F_O substitutional defect in an Ru(0001)/amorphous Al₂O₃/Ru(0001) metal-insulator-metal stack, 4.3 Å from the electrode's outer plane at interface 1, in the amorphous Al2O3, at a site bonded to 3 Al, 10.5×10¹³ per cm²
functional: HSE06
remark: one site in one model; another form of the defect shifts it differently; run without spin; only its sign was checked against measurements
Δφbn (positive if EWF rises): -1.07 eV

Ti_Hf substitutional defect in an Ru(0001)/amorphous HfO₂/Ru(0001) metal-insulator-metal stack, 2.8 Å from the electrode's outer plane at interface 1, at a site bonded to 5 O + 3 Ru, 10.5×10¹³ per cm²
functional: LAK
remark: one site in one model; includes a wider rearrangement of the stack; another form of the defect shifts it differently; only its sign was checked against measurements
Δφbn (positive if EWF rises): 0.18 eV